DFT results

| crystal | case | method | remark | result |
|---|---|---|---|---|
| unsupported (110) slab of rutile TiO2 (space group P42/mnm) containing 6 cation layers | unpassivated slab, 2×1 in-plane supercell, 1 Si in place of Ti per 38 Å², dopants in the outermost cation plane | one-shot HSE06 on r2SCAN+rVV10 orbitals and geometries | not checked against measurements; the k-mesh can miss a band edge | ionisation energy I for the face near the dopant sites 8.38 eV; ionization energy at the surface far from the dopants 8.29 eV |
| wurtzite ZnO (10-10) slab model (space group P63mc, 6 cation layers, no substrate) | unpassivated slab, 2×1 in-plane supercell, 1 Be in place of Zn per 34 Å², dopants in the outermost cation plane | r2SCAN+rVV10 | not checked against measurements; the k-mesh can miss a band edge | ionisation energy I for the face near the dopant sites 5.80 eV; ionization energy at the surface far from the dopants 5.92 eV; χ (dopant-side surface) 4.68 eV; EA (far face) 4.80 eV; theoretical energy gap (counting any surface states) 1.1 eV |
| free-standing (0001)-cut membrane of corundum-structured Al2O3 (R-3c) comprising 7 cationic layers | 1 scandium in place of aluminum per 78 Å² cell, second cation layer, clean surfaces, 2×2, Miller indices from a 4.8×4.8×13.0 Å cell | r2SCAN+rVV10 | not checked against measurements; the k-mesh can miss a band edge | ionisation energy I for the face near the dopant sites 6.53 eV; ionization energy at the surface far from the dopants 6.65 eV; χ (dopant-side surface) 1.25 eV; EA (far face) 1.37 eV; theoretical energy gap (counting any surface states) 5.3 eV |
| a free-standing (100) film of 6 cation layers cut from cubic (fluorite, Fm-3m) CeO2 | in-plane lattice relaxed, with areas as cut, bare | one-shot HSE06 on r2SCAN+rVV10 orbitals and geometries | this method missed its lab check; the k-mesh can miss a band edge | ionisation energy from the bulk band edge (mean of both faces) 8.30 eV |
| a free-standing (110) film of 6 cation layers cut from rutile (P42/mnm) TiO2 | 2×1 cell, bare, doped with 2 La for Ti and 1 O vacancy per 38 Å² cell, dopants in the middle layers | r2SCAN+rVV10 | not checked against measurements; the k-mesh can miss a band edge | ionization potential (IP) at the face with the higher vacuum level 7.89 eV; lower of the two faces' vacuum levels minus the valence band edge energy 7.36 eV; depth of the conduction band minimum below the higher of the two surface vacuum levels 5.72 eV; E_vac − E_CBM on the side where the vacuum level is lower 5.19 eV; theoretical energy gap (counting any surface states) 2.2 eV |
| substrate-free HfO2 film 6 cation layers thick, cut parallel to the (100) plane of the antipolar Pbca crystal | clean surfaces, biaxial strain ε = -3%, indices of the 10.0 × 5.2 × 5.0 Å bulk cell | HSE06 on r2SCAN+rVV10 geometries | not checked against measurements; it may have no barrier to the lower form; only metastable; the k-mesh can miss a band edge | ionization potential (IP) at the face with the higher vacuum level 8.49 eV; lower of the two faces' vacuum levels minus the valence band edge energy 8.43 eV; depth of the conduction band minimum below the higher of the two surface vacuum levels 3.22 eV; E_vac − E_CBM on the side where the vacuum level is lower 3.16 eV |
| a free-standing (10-10) film of 10 cation layers cut from α (corundum, R-3c) Ga2O3 | indexed on a 5.0 × 5.0 × 13.4 Å cell, bare | r2SCAN+rVV10 | not checked against measurements; the k-mesh can miss a band edge | ionisation energy I (mean of top and bottom faces) 7.28 eV; electron affinity χ (two-surface average) 4.55 eV; theoretical energy gap (counting any surface states) 2.7 eV |
| freestanding (111)-oriented monoclinic Hf0.5Zr0.5O2 (P21/c) thin film with a thickness of 6 cation layers | layer-ordered Hf/Zr, no adsorbates, 2 Gd on Hf sites with 1 O vacancy per 49 Å² cell, dopants in the middle layers | r2SCAN+rVV10 | not checked against measurements; the k-mesh can miss a band edge; 4f levels left out | ionization potential (IP) at the face with the higher vacuum level 7.12 eV; lower of the two faces' vacuum levels minus the valence band edge energy 6.89 eV; depth of the conduction band minimum below the higher of the two surface vacuum levels 3.09 eV; E_vac − E_CBM on the side where the vacuum level is lower 2.86 eV; theoretical energy gap (counting any surface states) 4.0 eV |